First-principles data

formula & symmetry & functional & remark & E$_{mix}$ (ref. Cs$_2$Tl$_2$Te$_2$S and Cs$_2$Tl$_2$Te$_2$Se, both C2/m) [meV per atom] \\
\hline
ordered Cs$_2$Tl$_2$Te$_2$Se$_{0.5}$S$_{0.5}$ & P-1, #2 & PET-OMAD-S (machine-learned potential) & doubtful: the cell and its end members may not have kept one structure & 1.230 \\